Crystal; Space group; Case; Theory; Remark; Effective mass of electrons [mₑ]
TiZrPb2O6; Pmm2; ε_[001] = -1%, uniaxial; DFT (PBE); doubtful; 1.12